| Formula | Symmetry | Functional | min. optical phonon freq. at Γ (imag. as negative) [cm⁻¹] |
|---|---|---|---|
| Ni8In4Co | No. 12 | MACE-MPA-0 (machine-learned potential) | 55.75 |